Computed values

- Ge5C3 [P-43m]: PBE (remark: doubtful) polycrystalline Poisson's ratio ν (Hill average) 0.193